Computed values

Crystal & Symmetry & Functional & Remark & Highest zone-center phonon frequency [cm-1] \\
\hline
EuIn2Bi2 & P-3m1, No. 164 & PET-OMat-S (machine-learned potential) & without LO-TO splitting & 103 \\
TaWMo2 & Fm-3m, No. 225 & EAM (force field) & without LO-TO splitting & 241 \\